Crystal  System  Method  Remark  Intensity-weighted centroid of the harmonic frequencies [cm^-1]  Harmonic frequency of the deuterated isotopologue (D replacing H) [cm^-1]
alpha-cristobalite SiO2 (101) surface carrying 4.9 × 10¹⁴ single silanols/cm²  band of the Si-O stretch of OH bonded to Si (mixed with the motion of the slab's own bonds; bend of OH bonded to Si; the higher in wavenumber of 2 such; 6 modes per cell) at the reacting site before the step O-MoOCl3* + NH3 → O-MoOCl2(NH2)* + HCl (earlier: MoOCl4 binds at O-H and loses Cl as HCl), 1.6 nm² surface cell  r²SCAN+rVV10  such values missed their lab check in r2SCAN+rVV10  973  954